Task: estimate the vdW-DF-C09 result for the (11-20) WC-type MoP surface (11.2 Å film).
Answer: density of states within about 0.2 eV of the Fermi level 0.729 states/eV per atom

Q: What does PBEsol give for SiGe5N8 [Cc]?
A: The bulk modulus is 181 GPa.

Task: estimate the PBE result for a (111) film of Cu (about 10 Å thick).
Answer: density of states within about 0.2 eV of the Fermi level 0.318 states/eV per atom

Q: What does r²SCAN give for the (100) orthorhombic Sr4PdPb surface [Pmn2_1] (5.3 Å film)?
A: The density of states within about 0.2 eV of the Fermi level is 0.796 states/eV per atom.

Task: estimate the PBEsol result for lithium incorporated on the zinc sublattice in rhombohedral ZnGeN2 [R-3m] (1 in 7).
Answer: theoretical widest gap near the Fermi level 1.171 eV and theoretical gap between filled and empty levels 0.000 eV
Measurements on undoped ZnGeN2 (Pna21) find a band gap of 3.3 eV (approximate value).

Task: estimate the LDA result for the (11-20) trigonal LuCoTeSe surface [P3m1] (5.6 Å film).
Answer: density of states within about 0.2 eV of the Fermi level 0.900 states/eV per atom

Q: What does PBE give for a neutral Na vacancy in NaLiAu2Ge2 [Imm2] (24-atom cell, from the pure elements) (remark: doubtful: it includes the strain energy of another functional's geometry)?
A: The formation energy is 1.40 eV.

Q: What does PBEsol give for the (110) surface of TaC [F-43m] (6.7 Å film) (remark: doubtful: it includes the strain energy of another functional's geometry)?
A: The surface energy is 2.52 J/m².
Measurements on TaC (phase not stated) find a mean surface energy of 1.29 J/m² (1373 K).